Crystal, Space group, Method, Mean density of states in a window of roughly ±0.4 eV centred on E_F [states/eV per atom]
orthorhombic Nb₈C₃N₅, Amm2, r2SCAN, 0.429